First-principles data

We ran DFT (PBEsol) on Hf2ZrTiO8 in I-4 and found that its formation energy is -3.49 eV per atom.
We ran DFT (PBEsol) on ScAlTaVO8 in I-4 and found that its formation energy is -2.83 eV per atom.
When chalcopyrite MgGeP2 is calculated with DFT (PBE), the formation energy is -0.34 eV per atom.
We ran DFT (PBE) on Ta2V3Si in P63/mmc and found that its formation energy is -0.34 eV per atom.
We ran PBE+D3(BJ) on a nanosheet of NbWSe4 in Pmn21 (1 layer) and found that its formation energy is -0.47 eV per atom.
When La4N3H3 in P2/m is calculated with DFT (PBEsol), the formation energy is -1.09 eV per atom.
When A15 Mo3Si is calculated with MACE-MPA-0 (machine-learned potential), the formation energy is -0.32 eV per atom. In experiments on it, the formation enthalpy is -116.5 kJ/mol, or -0.3019 eV/atom (cubic).
When Sn2SiGe3 in P3m1 is calculated with DFT (PBE), the formation energy is 0.09 eV per atom.
When Ga3AlN4 in C2/m is calculated with DFT (PBE), the formation energy is -0.25 eV per atom.
We ran DFT-LDA on Sr3CdIrO6 in R-3c and found that its formation energy is -2.33 eV per atom.
When Cd3Zn2Se4Te in Cm is calculated with DFT (PBE), the formation energy is -0.60 eV per atom.
We ran DFT (PBE) on BaSrHfTiO6 in Cm and found that its formation energy is -3.19 eV per atom.